Computed values

Mg2Mn3O8 [P63mc]
functional: HSE
remark: doubtful: the cells may differ in a second way, such as a distortion that only some of them made, so their differences needn't come from the stated change
atomic volume: 10.1 A^3/atom